First-principles data

Crystal & System & Functional & Remark & Minimum energy thermochemically required for the reaction at 0 K [eV] \\
\hline
the gas-phase dissociative electron attachment e⁻ + SnH3(NCO) → SnH2(NCO) + H⁻ & - & B2GP-PLYP-D3(BJ)//ωB97X-D3(BJ) & not checked against measurements & 2.57 \\
the gas-phase ion-pair formation e⁻ + CF3OO → CF3O⁻ + O⁺ + e⁻ & parent molecule: trifluoromethylperoxyl radical & ωB97M-V//ωB97X-D3(BJ) & not checked against measurements; unsure, as CCSD(T) disagrees & 11.99 \\
gas-phase dissociative electron attachment e⁻ + SiCl3(acac) → SiCl2(acac)⁻ (rearranged) + Cl & acac: acetylacetonato & PBE0-D3(BJ)//ωB97X-D3(BJ) & not checked against measurements & 1.81 \\
dissociative ionization of gaseous CrO2Br2 into CrO2Br + Br⁺ + 2 e⁻ by electron impact & - & PBE0-D3(BJ)//ωB97X-D3(BJ) & not checked against measurements; the double hybrid and the other functionals disagree & 14.12 \\
the gas-phase dissociative ionization e⁻ + TeH(SH) → TeH⁺ + SH + 2 e⁻ & - & PBE0-D3(BJ)//ωB97X-D3(BJ) & not checked against measurements & 11.22 \\
I⁻ production by DEA to gas-phase ZrI2 with ZrI as the neutral fragment & - & r2SCAN-D4//ωB97X-D3(BJ) & not checked against measurements; a ground state's spin is unsure & 0.80 \\
the gas-phase dissociative ionization e⁻ + MoO(NH2)2 → MoO(NH2)⁺ + NH2 + 2 e⁻ & - & ωB97M-V//ωB97X-D3(BJ) & not checked against measurements; a ground state's spin is unsure & 11.24 \\
gas-phase dissociative electron attachment e⁻ + PhCOOH → Ph⁻ + HOCO & parent molecule: benzoic acid & PBE0-D3(BJ)//ωB97X-D3(BJ) & not checked against measurements & 3.63 \\
gas-phase ion-pair formation e⁻ + InMe2(SiCl3) → InMe(SiCl3)⁺ + CH3⁻ + e⁻ & - & ωB97M-V//ωB97X-D3(BJ) & not checked against measurements & 8.97 \\
gas-phase dissociative ionization e⁻ + TeH(vinyl) → Te(vinyl) + H⁺ + 2 e⁻ & - & PBE0-D3(BJ)//ωB97X-D3(BJ) & not checked against measurements & 16.22 \\
gas-phase electron-impact dissociative ionization e + CoCl(CO) → Co(CO)⁺ + Cl + 2e & - & B2GP-PLYP-D3(BJ)//ωB97X-D3(BJ) & not checked against measurements & 11.55 \\
gas-phase ion-pair formation e⁻ + Mo(iPrCp)H2 → MoH2⁺ (rearranged) + iPrCp⁻ + e⁻ & - & ωB97M-V//ωB97X-D3(BJ) & not checked against measurements & 8.80 \\
the gas-phase dissociative ionization e⁻ + CH2FCN → CH2F⁺ + CN + 2 e⁻ & parent molecule: fluoroacetonitrile & B2GP-PLYP-D3(BJ)//ωB97X-D3(BJ) & this method's mean absolute error is over its lab check's limit & 14.09 \\
the gas-phase dissociative electron attachment e⁻ + SiMe2(NHSiMe3) → SiMe2 + NHSiMe3⁻ & - & B2GP-PLYP-D3(BJ)//ωB97X-D3(BJ) & not checked against measurements & 2.03 \\
gas-phase dissociative electron attachment e⁻ + InMe(nPr) → In(nPr) + CH3⁻ & - & PBE0-D3(BJ)//ωB97X-D3(BJ) & not checked against measurements & 1.25 \\
dissociative ionization of gaseous F3NO into NF3 + O⁺ + 2 e⁻ by electron impact & - & ωB97M-V//ωB97X-D3(BJ) & not checked against measurements; unsure, as CCSD(T) disagrees & 16.68 \\
gas-phase dissociative ionization e⁻ + SnF4(py) → SnF4⁺ + pyridine + 2 e⁻ & py: pyridine & PBE0-D3(BJ)//ωB97X-D3(BJ) & not checked against measurements & 15.12 \\
Br⁻ production by DEA to gas-phase RuCl2Br2 with RuCl2Br as the neutral fragment & - & B2GP-PLYP-D3(BJ)//ωB97X-D3(BJ) & not checked against measurements & -0.98 \\
gas-phase dissociative ionization e⁻ + SiEt3Cl → SiEt3 + Cl⁺ + 2 e⁻ & - & ωB97M-V//ωB97X-D3(BJ) & not checked against measurements & 18.17 \\
the gas-phase ion-pair formation e⁻ + ZnH(NMe2) → Zn(NMe2)⁺ + H⁻ + e⁻ & - & ωB97M-V//ωB97X-D3(BJ) & not checked against measurements & 10.03 \\
gas-phase dissociative ionization e⁻ + Si(OMe)2(OiPr) → Si(OMe)2 + OiPr⁺ (rearranged) + 2 e⁻ & - & B2GP-PLYP-D3(BJ)//ωB97X-D3(BJ) & not checked against measurements & 8.54 \\
gas-phase electron-impact dissociative ionization e + GaOI → GaI⁺ + O + 2e & - & r2SCAN-D4//ωB97X-D3(BJ) & not checked against measurements & 12.47 \\
dissociative ionization of gaseous SbHBr into SbBr + H⁺ + 2 e⁻ by electron impact & - & CCSD(T)//ωB97X-D3(BJ) & not checked against measurements & 16.07 \\
the gas-phase dissociative electron attachment e⁻ + FeI → Fe + I⁻ & - & PBE0-D3(BJ)//ωB97X-D3(BJ) & not checked against measurements; a ground state's spin is unsure & -0.55 \\
the gas-phase ion-pair formation e⁻ + Si(OtBu)2 → Si(OtBu)⁺ + OtBu⁻ + e⁻ & - & PBE0-D3(BJ)//ωB97X-D3(BJ) & not checked against measurements & 8.89 \\
gas-phase reaction e + GeH2(PH3) → PH3⁺ + GeH2 + 2e & - & CCSD(T)//ωB97X-D3(BJ) & not checked against measurements & 10.60 \\
gas-phase ion-pair formation e⁻ + IrMe(CO) → Ir(CO)⁺ + CH3⁻ + e⁻ & - & CCSD(T)//ωB97X-D3(BJ) & not checked against measurements; includes a large, rough spin-orbit shift & 11.02 \\
gas-phase dissociative electron attachment e⁻ + GaMe2(Me-amd) → GaMe(Me-amd)⁻ + CH3 & Me-amd: N,N'-dimethylacetamidinato & ωB97M-V//ωB97X-D3(BJ) & not checked against measurements & 2.49 \\
InH2(CO)⁻ + H dissociation channel of electron attachment to an isolated InH3(CO) molecule & - & CCSD(T)//ωB97X-D3(BJ) & not checked against measurements & 1.66 \\
Cl⁻ production by DEA to gas-phase MnCl3 with MnCl2 as the neutral fragment & - & ωB97M-V//ωB97X-D3(BJ) & not checked against measurements & -1.98 \\
gas-phase electron-impact dissociative ionization e + Co(CO)(NO)(OH2) → Co(CO)(NO)⁺ + H2O + 2e & - & CCSD(T)//ωB97X-D3(BJ) & not checked against measurements; some of this molecule's thresholds have a large triples correction & 8.42 \\
gas-phase dissociative ionization e⁻ + InH(NEt2) → In(NEt2)⁺ + H + 2 e⁻ & - & ωB97M-V//ωB97X-D3(BJ) & not checked against measurements & 7.81 \\